First-principles data

Crystal & Theory & Remark & ΔE$_{f}$ (vs. Al(s), CH$_{4}$(g), H$_{2}$(g)) [eV] \\
\hline
adsorbed Al(CH$_{3}$) on Co(0001) & r²SCAN+rVV10//rev-vdW-DF2 & the same calculation in rev-vdW-DF2 missed its lab check & -0.59 \\